Crystal; System; Method; Remark; Average out-of-plane polar displacement of cations relative to anions in the bulk [Å]
zero-bias junction of w-Al0.67Sc0.33N(0001) with Nb-terminated NbN(111) on both sides; 8 cation planes thick, ordered alloy with zigzag chains of the rarer cation, rock-salt NbN strained to fit the film, abrupt single-domain model; r2SCAN+rVV10; not checked against measurements; 0.50
short-circuited metal-insulator-metal stack (metal: Au(111), insulator: wurtzite Al0.67Sc0.33N(0001)); 8 cation planes thick, ordered alloy with zigzag chains of the rarer cation, fcc Au strained to fit the film, abrupt single-domain model; r2SCAN+rVV10; not checked against measurements; 0.50